Computed values

Compound  Symmetry  Theory  Remark  Formation energy [eV/atom]
Cu3BiTe4  I-42m  LDA  doubtful: it includes the strain energy of another functional's geometry  0.0
C2HgN2Se2  #14  rVV10  -  0.3